{"formula": "zinc-blende aluminium phosphide", "sg": "F4̄3m, no. 216", "case": "molybdenum replacing aluminum, q = +1, S = 2/2, without phonon–carrier scattering, n_def = 1×10²⁰ cm⁻³", "xc": "PBEsol (partly with r²SCAN force constants) + T-matrix and Boltzmann transport", "remark": "the same calculation in r2SCAN missed its lab check on dopants that give free carriers; the defect's scattering is probably a little low; leaves out scattering by the defect's spin or reorientation", "lattice thermal conductivity at 300 K with defect scattering from force-constant changes only [W/mK]": 64.1}
{"formula": "an adlayer of CH3O on Si/Ti-terminated C54-TiSi2(131) (axes a < b < c)", "case": "1.11 nm² cell", "xc": "r²SCAN+rVV10//rev-vdW-DF2", "remark": "not checked against measurements", "average formation energy ΔE_form per adsorbed species at 0.9 adsorbates/nm², with gaseous CH₄, H₂O and H₂ as references [eV]": -0.57, "average formation energy ΔE_form per adsorbed species at 2.7 adsorbates/nm², with gaseous CH₄, H₂O and H₂ as references [eV]": -0.57, "average formation energy ΔE_form per adsorbed species at 5.4 adsorbates/nm², with gaseous CH₄, H₂O and H₂ as references [eV]": -0.26, "average formation energy ΔE_form per adsorbed species at 6.3 adsorbates/nm², with gaseous CH₄, H₂O and H₂ as references [eV]": -0.15, "average formation energy ΔE_form per adsorbed species at 9.0 adsorbates/nm², with gaseous CH₄, H₂O and H₂ as references [eV]": 0.03, "average formation energy ΔE_form per adsorbed species at 10.0 adsorbates/nm², with gaseous CH₄, H₂O and H₂ as references [eV]": 0.21}
{"formula": "amorphous ternary oxide containing indium and zinc in a mole ratio of 1 to 3", "case": "Zn atom (neighbours O at 1.92, 1.93 and 2.03 Å; H at 1.61 Å; nearest metal Zn at 2.64 Å; 1.61 Å from the defect) at an O vacancy holding two H (charge +1; as two H on metals; the missing O was bonded to 2 In and 2 Zn; nearest metals Zn at 1.8 Å, Zn at 2.4 Å, In at 2.5 Å, In at 2.6 Å and Zn at 2.7 Å)", "xc": "HSE06 on r²SCAN geometries", "remark": "a learned potential made the glass; the structure isn't a minimum in HSE06; this form is never the stable one in HSE06", "site-projected s spin magnetisation (PAW sphere) [electrons]": 0.006, "p spin population ρp inside the atom's PAW sphere [electrons]": 0.012, "d-projected spin population within the atomic PAW sphere [electrons]": 0.008}
{"formula": "interstitial O near the interface of amorphous HfO2 on amorphous InGaZn4O7", "case": "1.9 Å into the amorphous HfO2 from interface 1, bonded to 2 Hf + 1 O at charge +2, bonded to 4 Hf at charge -2", "xc": "TASK", "remark": "one site in one model; not converged with the cell's size; the same calculation in HSE06 missed its lab check", "effective correlation energy U_eff at charge state +1 [eV]": 0.75}
{"formula": "rutile TiO2 with 3 Sn for Ti in 8 formula units", "case": "one quasi-random cell, stress-free, space group Imm2", "xc": "r²SCAN+rVV10", "remark": "not checked against measurements; functionals give different space groups", "calculated band-gap energy [eV]": 2.32}
{"formula": "single Co atom on suspended single-layer 1T-HfSe₂ with one V_Se in the top face", "xc": "HSE06+rVV10 on r²SCAN+rVV10 geometries", "remark": "the same calculation in r2SCAN+rVV10 missed its lab check", "adsorption energy at the most stable site, relative to the isolated atom (positive = bound) [eV]": 3.05, "saddle-point energy for permeation relative to the free atom [eV]": -2.18, "most favorable site energy, adatom on the perfect sheet as reference [eV]": -0.41, "ETS for penetration vs. adatom on the pristine sheet [eV]": 0.46}
{"formula": "CNH on β-Mo₂N(001) with both Mo and N atoms in the terminating layer", "xc": "rev-vdW-DF2", "remark": "the program warned about an electronic state", "q_Bader(ads) [e]": -1.17, "ΔWF on adsorption, 1.08 nm² per adsorbate [eV]": -0.19, "maximum harmonic vibrational wavenumber of the adsorbate [cm-1]": 3339}
{"formula": "amorphous In-Zn oxide (In:Zn = 5:1)", "case": "In atom (bonded to 5 O; to 6 O without the defect; 2.33 Å from the defect) at an O vacancy (charge 0; the missing O was bonded to 4 In; nearest metals In at 2.0 Å, In at 2.1 Å, In at 2.3 Å, In at 2.4 Å and In at 3.5 Å)", "xc": "LAK on r²SCAN geometries", "remark": "such values missed their lab check, which had only other elements; a learned potential made the glass; it may ionize in a larger cell", "¹¹⁵In C_Q [MHz]": 208}
{"formula": "elemental silicon-I", "case": "platinum–boron complex (Pt_Si–B_Si), charge 0, Cs but nearly C3v symmetry, local vibrational mode: the 2nd highest of 2", "xc": "PBEsol at r²SCAN's lattice", "harmonic vibrational frequency (64-site supercell, single k-point) [cm-1]": 575}
{"formula": "gas-phase reaction CH3NHCN → CH3NCN + H", "xc": "RPBE//PBE0-D3(BJ)", "remark": "not checked against measurements", "ΔrH(298 K) [kJ/mol]": 337.4}
{"formula": "gaseous TiMeF3", "case": "name: trifluoro(methyl)titanium", "xc": "B2GP-PLYP-D3(BJ)//ωB97X-D3(BJ)", "remark": "not checked against measurements", "vertical ionization potential [eV]": 11.15, "IE_ad [eV]": 10.22, "vertical electron affinity EA_v [eV]": 0.44, "adiabatic electron affinity [eV]": 1.25, "vertical detachment energy of the anion [eV]": 1.96}
{"formula": "bare Ru(0001)", "case": "Hf(NO3)4 adsorbed on a full inhibitor layer of acetic acid (bound by AcOH → C2H3O2* + ½ H2; 7.6 per nm²), 1.57 nm² cell", "xc": "rev-vdW-DF2//r²SCAN+rVV10", "remark": "not checked against measurements; the adsorbed precursor is ionized, so this holds only at about one per cell", "molecular E_ads, negative for exothermic adsorption [eV]": -0.84}